| Compound | Symmetry | Case | Functional | Remark | Result | measured |
|---|---|---|---|---|---|---|
| calcite-type ScBO3 | - | NM calculation | r²SCAN | - | ρ_calc 3.44 g/cm³; cohesive energy (E_coh) 7.02 eV per atom | ScBO3 (calcite type, R-3c): density = 3.45 g/cm³ |
| thulium manganese germanide (TmMnGe) | Pnma | - | r²SCAN | 4f moments left out | net spin moment 0.00 μB/atom | - |
| titanium tantalum antimonide (TiTaSb) | I4/mmm | - | r²SCAN | - | E_f -0.17 eV per atom | - |
| cobalt nickel silicide (CoNi7Si8) | Pm | - | r²SCAN | - | ρ_calc 6.09 g/cm³; energy relative to competing phases 0 meV/atom; cohesive energy (E_coh) 5.13 eV per atom; total DOS at the Fermi energy 0.26 per eV per atom | - |
| magnesium niobium oxide (MgNbO4) | P-1 | - | r2SCAN+rVV10 | - | E_f -2.68 eV per atom | - |
| ZnVO5P | C2/c | - | r2SCAN+U | - | V/N 11.5 Å³ per atom | - |
| palladium telluride (Pd3Te8) | R-3 | (10-11) slab, slab: large | RPBE | - | RPBE ΔE_ads(*H) 0.40 eV; RPBE ΔE_ads(*O) 1.81 eV; DFT-RPBE ΔΔE_ads(H − O) -1.41 eV | - |
| CaInO2Cl | C2/m | - | G₀W₀@r2SCAN | - | one-shot GW band gap 5.08 eV | - |
| zinc vanadium oxide (Zn4V2O9) | P21 | - | r2SCAN, with faces that a learned potential relaxed and DFT didn't | - | E_f (5 nm NP, from slabs relaxed by MLIP, not DFT) -1.987 eV per atom | - |
| magnesium cadmium selenide (MgCdSe2) | P-4m2 | (113) slab | r2SCAN+rVV10 | - | surface energy 0.69 J m-2 | - |
| lanthanum telluride (La2Te) | I4/mmm | - | r2SCAN+rVV10 | - | net spin moment 0.00 μB/atom | - |
| intermetallic CaNi3Al2(30-31) | P6/mmm | NM calculation | r2SCAN+rVV10 | - | surface energy 1.86 J m-2 | - |
| K3AsSe3 | P213 | - | r2SCAN+rVV10 | - | calculated energy gap 2.41 eV | - |
| Ti3GeO8 | C222 | - | r²SCAN | no self-trapped carrier was found | self-trapping energy E_ST for electrons 0.00 eV; small electron polaron binding energy on a metal or metalloid site 0.00 eV | - |
| CrSi35C36 | P3m1 | - | r²SCAN | the magnetic order is undecided | maximum local moment m_max 1.72 μ_B; magnetization 0.03 T; energy advantage of parallel spin alignment over the best alternative arrangement -1 meV per magnetic atom | - |
| sinoite (Si2ON2) | - | NM calculation | r²SCAN | - | calculated energy gap 5.66 eV | - |
| GaBi | P4/nmm | - | r2SCAN+rVV10 | - | ρ_calc 8.37 g/cm³; energy relative to competing phases 77 meV/atom; cohesive energy (E_coh) 2.71 eV per atom; total DOS at the Fermi energy 0.31 per eV per atom | - |
| V3Ru4Si | Im-3m | - | r²SCAN | - | E_f -0.46 eV per atom | - |
| calcium gallium telluride (CaGa2Te4) | Cccm | (011) slab | r²SCAN | - | surface energy 0.18 J m-2 | - |
| intermetallic DyCu4Ga8 | I4/mmm | - | r²SCAN | - | V/N 15.2 Å³ per atom | - |
| intermetallic NaAu9Zn3 | C2/m | - | r²SCAN | - | K_0 116 GPa | - |
| Ce2PI2 | P-3m1 | - | r2SCAN+D4 | the magnetic order is undecided | net spin moment 0.45 μB/atom | - |
| intermetallic U2Ni2Sn | P4/mbm | - | r²SCAN | - | maximum local moment m_max 2.00 μ_B; magnetization 0.00 T; modulus of the electron spin polarization P(E_F) 0.00 %; energy advantage of parallel spin alignment over the best alternative arrangement -27 meV per magnetic atom | - |
| strontium magnesium iron oxide (Sr4MgFe3O12) | Im-3m | neutral O vacancy (V_O), in the oxygen-rich limit | r²SCAN | - | formation enthalpy 0.26 eV | - |